DFT results

Calculations on barium titanium oxide (BaTiO$_{3}$) (Amm2) with r2SCAN meta-GGA (remark: signs depend on the cell's orientation) yield a d$_{33}$ (SHG) of 17.5 pm/V, a d$_{31}$ (SHG) of 12.3 pm/V and a d$_{32}$ (SHG) of 5.05 pm/V.